Q: What does r²SCAN+rVV10//rev-vdW-DF2 give for BN* + * → B* + N* on Mo(110), with * a surface site (remark: not checked against measurements)?
A: The reaction energy (each species adsorbed separately) is 0.40 eV.

Q: What does rev-vdW-DF2 give for CH3CC(a) → CH2CC(a) + H(a) on RhAl(110)-Al/Rh (remark: not checked against measurements)?
A: The reaction energy (each species adsorbed separately) is 0.47 eV.

Task: estimate the rev-vdW-DF2//r²SCAN+rVV10 result for the reaction PH2* + H* → PH* + H2(g) (elimination from an adsorbed fragment; the group's H leaves with the other site's H) at the two atoms of one dimer (Ge-PH2 and Ge-H) on otherwise H-covered Si(001)-2×1 (2.36 nm² cell) (remark: not checked against measurements; the path's product lies well above the lowest).
Answer: reaction energy (to the adsorbed products, before desorption) 1.93 eV

Q: What does rev-vdW-DF2//r²SCAN+rVV10 give for the reaction SiH4 → SiH3* + H* (dissociative adsorption) on unpassivated Ru(0001) surface (periodic surface cell, 1.01 nm²) (remark: not checked against measurements; other bonds change too)?
A: The reaction energy (from the separated reactants to the product) is -2.94 eV.

Q: What does rev-vdW-DF2//r²SCAN+rVV10 give for the reaction Cl* + H* → HCl(g) (recombinative desorption) at neighbouring atoms of two dimers in one row (Si-Cl and Si-H) on otherwise clean silicon(001)-2×1 with one tin atom in the nearest like top site not bonded to the site (periodic surface cell, 2.36 nm²) (remark: not checked against measurements; a state with two lone dangling bonds may have a lower, spin-polarized form)?
A: The reaction energy (to the separated products) is 2.32 eV, the reaction energy (to the adsorbed products, before desorption) is 1.93 eV and the desorption energy of the gaseous product is 0.39 eV.

Task: estimate the RPBE//rev-vdW-DF2 result for the reaction MoO2Br2* + SiH3* → MoO2Br* + SiH3Br* on Si-terminated hexagonal MoSi2(10-11) (remark: this method puts whole depositions too far uphill).
Answer: reaction energy (each species adsorbed separately) 0.20 eV

Task: estimate the rev-vdW-DF2//r²SCAN+rVV10 result for the reaction Si-H* + Ru(dmpd)2 → Si-Ru(dmpd)* + Hdmpd (with further changes of bonds; Ru(dmpd)2 = bis(2,4-dimethylpentadienyl)ruthenium) on H-passivated Si(100)-2×1 with each dimer atom bonded to one H (simulation cell cross-section 1.18 nm²) (remark: not checked against measurements; other bonds change too).
Answer: reaction energy (from the separated reactants to the separated products) -0.10 eV and desorption energy of the gaseous product 0.39 eV

Task: estimate the optB88-vdW//rev-vdW-DF2 result for SiH2Cl* → SiH2* + Cl* on the Si-terminated NbSi2(10-12) surface (remark: not checked against measurements).
Answer: reaction energy (each species adsorbed separately) -0.53 eV

Task: estimate the RPBE//rev-vdW-DF2 result for SiHOC(CH3)(CHC(CH3)(O))* → SiH* + acac* on Rh(111) (acac: acetylacetonate) (remark: not checked against measurements).
Answer: reaction energy (each species adsorbed separately) 0.29 eV

Task: estimate the rev-vdW-DF2 result for the reaction cyclo[C(CH3)CH2CH2CH2CH2]* → cyclo[C(CH3)CH2CH2CH2CH]* + H* on Si-terminated ZrSi2(021) (axes c < a < b) (remark: not checked against measurements).
Answer: reaction energy (each species adsorbed separately) 0.02 eV

Task: estimate the r²SCAN+rVV10//rev-vdW-DF2 result for AlClI(a) → AlCl(a) + I(a) on IrAl(110)-Al/Ir (remark: this method puts whole depositions too far uphill).
Answer: reaction energy (each species adsorbed separately) -0.60 eV

Q: What does RPBE//rev-vdW-DF2 give for the reaction SiCl2SiCl3* → SiCl3* + SiCl2* on Sc/Si-terminated ScSi(010) (axes c < a < b) (remark: not checked against measurements; a bond is so stretched that an adsorbate may be little more than its pieces; the program warned about an electronic state)?
A: The reaction energy (each species adsorbed separately) is -1.12 eV.